First-principles data

## methyl-terminated amorphous SiO2 with residual OH (2.8 Si-CH3 and 1.4 OH per nm²), a model of SiOCH, reaction Ru(tmm)(CO)3 → Ru(tmm)(CO)2* + CO (Ru(tmm)(CO)3 = tricarbonyl(trimethylenemethane)ruthenium) at a full inhibitor layer of (tert-butyl)(dimethylamino)dimethylsilane (bound by SiMe2(tBu)(NMe2) + H* → SiC6H15* + C2H7N; 0.7 per nm²), simulation cell cross-section 1.45 nm²
ωB97M-V//r2SCAN+rVV10 results
remark: not checked against measurements; one patch of a glass that a learned potential made; the slab may have a lower form
ΔE_rxn (separated reactants → separated products): 0.93 eV

## bare Cu(111), reaction [C4H9S]* + Ru(dmpd)2 → dmpd* + [C4H9S]Ru(dmpd) (Ru(dmpd)2 = bis(2,4-dimethylpentadienyl)ruthenium) at a full inhibitor layer of butanethiol (bound by BuSH → C4H9S* + ½ H2; 6.1 per nm²), 1.48 nm² cell, gas at 10 Pa
transition-state theory on rev-vdW-DF2//r2SCAN+rVV10 results
remark: not checked against measurements; a surface atom is drawn up, over an unknown barrier; an inhibitor lifts off the surface, over an unknown barrier; from a constrained structure, not a true saddle; includes a rearrangement of the surface; with estimated vibrations
Arrhenius Ea of the reaction from the adsorbed state at 250 °C: 3.41 eV
decadic logarithm of the rate coefficient in s⁻¹ for reaction out of the adsorbed state at 250 °C: -18.5
lg of the reactive collision probability at the surface at 250 °C: -34.8

## clean (110) facet of W, reaction C3H7O* → C3H7* + O* at a full inhibitor layer of isopropanol (bound by iPrOH → C3H7O* + ½ H2; 4.0 per nm²), simulation cell cross-section 1.48 nm²
rev-vdW-DF2//r2SCAN+rVV10 results
remark: r2SCAN+rVV10 missed its lab check on layers' densities and losses; a higher saddle may lie on the way; an unconfirmed saddle; its electronic state is in doubt
activation energy Ea: 0.64 eV

## amorphous HfO2 with 6.7 OH per nm², reaction O-H* + ZrCl4 → O-ZrCl3* + HCl at a full inhibitor layer of butanethiol (bound by BuSH + OH* → C4H9S* + H2O; 3.3 per nm²), 1.19 nm² cell, gas at 10 Pa
transition-state theory on rev-vdW-DF2//r2SCAN+rVV10 results
remark: not checked against measurements; from a constrained structure, not a true saddle; one patch of a glass that a learned potential made; with estimated vibrations
Arrhenius Ea of the reaction from the adsorbed state at 250 °C: 0.73 eV
decadic logarithm of the rate coefficient in s⁻¹ for reaction out of the adsorbed state at 250 °C: 6.1
lg of the reactive collision probability at the surface at 250 °C: -0.6

## Si0.5Ge0.5(100), with OH on each dimer's Si and H on its Ge, on alternate sides of the row versus amorphous HfO2 with 6.7 OH per nm², initial uptake of MoO2Cl2 with no inhibitor, precursor at 10 Pa
transition-state theory on r2SCAN+rVV10 (no better than guessing on published processes) results
remark: this method missed its lab check on sticking probabilities; first steps on ideal surfaces, not a film's selectivity; one patch of a glass that a learned potential made; this approach missed its lab check on selectivity; uptake on hydroxylated SiGe may be too low
log10 uptake-rate selectivity of hydroxylated SiGe over HfO2 at 250 °C: -2.3
log10 uptake-rate selectivity of hydroxylated SiGe over HfO2 at 400 °C: -2.8
log10 uptake-rate selectivity of hydroxylated SiGe over HfO2 at 550 °C: -3.1

## TiN(111), with a full layer of O in the places of the next N, and H on one O in three, carrying the product of O-H* + MoCp2H2 → O-MoH(C5H5)2* + H2, H2 adsorbed, simulation cell cross-section 0.93 nm²
transition-state theory on optB88-vdW//r2SCAN+rVV10 results
remark: not checked against measurements; the precursor's own reaction is doubtful; the reference surface relaxed to a lower form
Arrhenius E_des for intact molecular desorption at 250 °C: 0.04 eV
log10 of the molecular desorption rate constant in s⁻¹ at 150 °C: 12.7
log10 of the molecular desorption rate constant in s⁻¹ at 250 °C: 12.8
log10 of the molecular desorption rate constant in s⁻¹ at 350 °C: 12.9
log10 of the molecular desorption rate constant in s⁻¹ at 450 °C: 12.9

## Ru(0001) with 1 ML of H in fcc hollow sites, MoOCl4 adsorbed, simulation cell cross-section 1.01 nm²
r2SCAN+rVV10 results
remark: crowded by its periodic images; the adsorbed molecule is an ion
dipole moment change per cell upon adsorption (positive end outward = positive): -0.76 e Å
work function change ΔΦ on adsorption: 1.36 eV
shift in the adsorption energy due to zero-point vibrations: 0.00 eV
harmonic ΔS of adsorption at 250 °C and 1 bar: -160 J/(mol K)

## clean (110) facet of Mo, reaction MoO2Cl2 → MoO2Cl* + Cl* at a full inhibitor layer of iodoethane (bound by EtI → C2H5* + I*; 2.6 per nm²), less one molecule per cell,, 1.54 nm² surface unit cell, gas-phase pressure of 10 Pa
transition-state theory on r2SCAN+rVV10 results
remark: not checked against measurements; an upper limit; the inhibitors move aside, over an unknown barrier; with estimated vibrations
log₁₀ of the net reaction rate per surface site (s⁻¹) at 250 °C, side reactions ignored: 4.2
log₁₀ of the net reaction rate per surface site (s⁻¹) at 400 °C, side reactions ignored: 4.2
log₁₀ of the net reaction rate per surface site (s⁻¹) at 550 °C, side reactions ignored: 4.1

## amorphous Al2O3 with 7.2 OH per nm², reaction Si2H6 → SiH2(SiH3)* + H* (with one of the surface's OH pulled off it and onto the Si, so that the unit has no bond to the surface), 1.11 nm² cell
r2SCAN+rVV10 results
remark: this method missed its lab check on barriers; a lower path may exist; includes a surface proton's move; one patch of a glass that a learned potential made; the saddle may be that of another motion; the slab has a lower form
activation barrier relative to the adsorbed state: 1.43 eV

## amorphous Si3N4 with 4.3 NH2 and 4.3 NH per nm², reaction N-[C6H12BO2]* + Ru(EtCp)2 → N-Ru(EtCp)* + [C6H12BO2]EtCp (Ru(EtCp)2 = bis(ethylcyclopentadienyl)ruthenium) at a full inhibitor layer of pinacolborane (bound by HBpin + H* → BC6H12O2* + H2; 1.7 per nm²), less one molecule per cell,, 1.16 nm² cell, gas at 10 Pa
transition-state theory on HSE06-D3(BJ)//r2SCAN+rVV10 results
remark: not checked against measurements; from a constrained structure, not a true saddle; its edge-sharing tetrahedra may be unusually reactive; one patch of a glass that a learned potential made; the slab has a lower form; with estimated vibrations
decadic logarithm of the rate coefficient in s⁻¹ for reaction out of the adsorbed state at 250 °C: -49.0